{"formula": "F on O's site in amorphous InGaZnO4 of low density (5.24 g/cm³)", "case": "at an O site originally bonded to Zn at 2.00 Å, In at 2.04 Å, In at 2.05 Å", "xc": "HSE06 (relaxed in HSE06)", "remark": "a learned potential made the glass; not checked against measurements; one site in one model", "energy change on filling the oxygen vacancy from ½F2 (charge 0 before and +1 after, Fermi level at the conduction band edge, negative if favourable) [eV]": -3.75, "energy change on filling the oxygen vacancy from ½F2 (charge +2 before and +1 after, Fermi level at the conduction band edge, negative if favourable) [eV]": -4.08}